Calculated properties

compound & symmetry & case & method & remark & isotropic ¹¹⁵In hyperfine coupling a [MHz] & axial ¹¹⁵In hyperfine coupling b (A∥ = a + 2b) [MHz] \\
\hline
bixbyite In2O3 & Ia-3, no. 206 & Mo–N defect pair (Mo_{In}–N_{O}), charge +1, spin 1/2, on the In site with 6 O at a mean 2.19 Å, about C1 symmetry, nucleus: In with 6 O at 2.12 to 2.24 Å, 3.95 Å from the atom with the most spin & HSE06 hybrid DFT & the isotropic part lacks core polarization & 52.5 & 1.71 \\
InGaZnO4 & P2/m & W on In's site next to interstitial F, Ga and Zn ordered in rows, charge +1, spin 1/2, on the In site with 6 O at a mean 2.19 Å, about Cs symmetry, nucleus: In with 6 O at 2.12 to 2.32 Å, 3.32 Å from the atom with the most spin, mean of 2 alike & HSE06 hybrid DFT & sensitive to the k-mesh; rough, as it's sensitive to the k-mesh; the isotropic part lacks core polarization & 19.9 & 0.51 \\
m-HfO2 & - & In–Lu defect pair (In_{Hf}–Lu_{Hf}), charge -1, spin 1/2, about C1 symmetry, nucleus: In with 7 O at 2.11 to 2.38 Å, part of the defect, 2.28 Å from the atom with the most spin & PBEsol on HSE06 geometries & this charge is never the stable one; the isotropic part lacks core polarization & -64.1 & -0.80 \\
InP & - & N–vacancy defect pair (N_{P}–V_{P}), charge 0, spin 1/2, about C1 symmetry, nucleus: In with 1 N at 2.25 Å and 2 P at 2.64 Å, with the most spin & DD-PBE0 on HSE06 geometries & this charge is never the stable one; the isotropic part lacks core polarization & 3248 & 73.0 \\
GaN & - & Ca–In defect pair (Ca_{Ga}–In_{Ga}), charge 0, spin 1/2, about C1 symmetry, nucleus: In with 4 N at 2.07 to 2.12 Å, part of the defect, 4.89 Å from the atom with the most spin & PBEsol on HSE06 geometries & the isotropic part lacks core polarization & -8.87 & 0.43 \\